## C15H13MnNO5 in P-1
r2SCAN+rVV10 results
hole effective mass at 13 degrees from the direction perpendicular to the ab plane: 15 m₀
hole eff. mass (18° from a): 33 m₀